Computed values

1. Ta_3 on clean Ti-terminated TiN(111), lowest form found, unreacted with the surface: PBEsol (remark: the same calculation in r2SCAN+rVV10 missed its lab check; includes a change of the slab's own moment; the program warned about an electronic state; the slab's magnetism may be an artefact) energy to detach one atom as an isolated adatom 1.50 eV
2. Rh_4 cluster on monolayer MoS<sub>2</sub>, lowest form found, unreacted with the surface: r²SCAN+rVV10 (remark: this method missed its lab check; rests on an intact structure that is metastable against reacting with the surface) energy to detach one atom as an isolated adatom 1.16 eV